First-principles data

formula & space group & theory & result \\
\hline
CrSbSe2 & R-3m & r²SCAN & magnitude of C_Q(Sb) 302 MHz; highest nuclear quadrupole resonance frequency of antimony 90.6 MHz; selenium electric field gradient (V_zz) 12.2 ×10²¹ V/m²; Se-site field-gradient asymmetry parameter 0.00 \\
magnesium manganese bromide MgMnBr6 & P-31m & r2SCAN+U+rVV10 & magnitude of C_Q(Mn) 0.370 MHz; highest nuclear quadrupole resonance frequency of manganese 0.111 MHz; bromine electric field gradient (V_zz) 40.4 ×10²¹ V/m²; Br-site field-gradient asymmetry parameter 0.47; magnitude of C_Q(Br) 302 MHz; highest nuclear quadrupole resonance frequency of bromine 156 MHz \\
Cs4H2BrCl & P2/m & r2SCAN+rVV10 & magnitude of C_Q(Cl) 1.20 MHz; highest nuclear quadrupole resonance frequency of chlorine 0.608 MHz \\
lanthanum platinum copper silicide La2Pt3CuSi4 & P-4m2 & r²SCAN & magnitude of C_Q(Cu) 3.66 MHz; highest nuclear quadrupole resonance frequency of copper 1.83 MHz \\
intermetallic MnZn2Al & P4/mmm & r²SCAN & magnitude of C_Q(Zn) 7.82 MHz; highest nuclear quadrupole resonance frequency of zinc 2.29 MHz; aluminum electric field gradient (V_zz) 1.64 ×10²¹ V/m²; Al-site field-gradient asymmetry parameter 0.00; magnitude of C_Q(Al) 5.82 MHz; highest nuclear quadrupole resonance frequency of aluminum 1.75 MHz \\
intermetallic Sr2PdCu & P21/m & r²SCAN & magnitude of C_Q(Cu) 22.2 MHz; highest nuclear quadrupole resonance frequency of copper 12.1 MHz \\
Sc3Ru2RhSn3 & P-62m & r²SCAN & magnitude of C_Q(Ru) 109 MHz; highest nuclear quadrupole resonance frequency of ruthenium 32.6 MHz; rhodium electric field gradient (V_zz) 10.5 ×10²¹ V/m²; Rh-site field-gradient asymmetry parameter 0.00; tin electric field gradient (V_zz) 14.3 ×10²¹ V/m²; Sn-site field-gradient asymmetry parameter 0.18 \\
CsNaSiF6 & P312 & r²SCAN & magnitude of C_Q(Na) 2.97 MHz; highest nuclear quadrupole resonance frequency of sodium 1.49 MHz; silicon electric field gradient (V_zz) 0.045 ×10²¹ V/m²; Si-site field-gradient asymmetry parameter 0.00; fluorine electric field gradient (V_zz) 11.7 ×10²¹ V/m²; F-site field-gradient asymmetry parameter 0.06 \\
lithium titanium chloride Li2TiCl6 & R-3 & r2SCAN+rVV10 & magnitude of C_Q(Ti) 0.330 MHz; highest nuclear quadrupole resonance frequency of titanium 0.071 MHz; chlorine electric field gradient (V_zz) 7.21 ×10²¹ V/m²; Cl-site field-gradient asymmetry parameter 0.04; magnitude of C_Q(Cl) 14.2 MHz; highest nuclear quadrupole resonance frequency of chlorine 7.12 MHz \\
nickel iridium germanide NiIr2Ge3 & R-3c & r²SCAN & magnitude of C_Q(Ge) 37.9 MHz; highest nuclear quadrupole resonance frequency of germanium 6.19 MHz \\
potassium bismuth oxide K7BiO2 & Cmmm & r2SCAN+rVV10 & magnitude of C_Q(O) 1.01 MHz; highest nuclear quadrupole resonance frequency of oxygen 0.298 MHz \\
Ba2NiTe4O10Cl2 & P-1 & r2SCAN+U & magnitude of C_Q(Ni) 24.2 MHz; highest nuclear quadrupole resonance frequency of nickel 12.6 MHz; chlorine electric field gradient (V_zz) 5.18 ×10²¹ V/m²; Cl-site field-gradient asymmetry parameter 0.23; magnitude of C_Q(Cl) 10.2 MHz; highest nuclear quadrupole resonance frequency of chlorine 5.16 MHz \\